Simulation summary

Formula, Space group, Method, Result
C11H17NO, #5, r²SCAN+rVV10, elastic constant (C11) 17.8 GPa; elastic constant (C12) 4.9 GPa; elastic constant (C13) 7.7 GPa; elastic constant (C22) 16.1 GPa; elastic constant (C23) 7.3 GPa; elastic constant (C33) 16.7 GPa
Ga5Ni4Co, #123, DFT-r2SCAN, elastic constant (C11) 211 GPa; elastic constant (C12) 165 GPa; elastic constant (C13) 156 GPa; elastic constant (C33) 225 GPa; elastic constant (C44) 101 GPa; elastic constant (C66) 103 GPa
NiB4, Cm, DFT-r2SCAN, elastic constant (C11) 472 GPa; elastic constant (C12) 107 GPa; elastic constant (C13) 111 GPa; elastic constant (C22) 416 GPa; elastic constant (C23) 118 GPa; elastic constant (C33) 449 GPa
Sc6P2TeSe3, #12, DFT-r2SCAN, elastic constant (C11) 168 GPa; elastic constant (C12) 37.9 GPa; elastic constant (C13) 41.4 GPa; elastic constant (C22) 155 GPa; elastic constant (C23) 61.9 GPa; elastic constant (C33) 146 GPa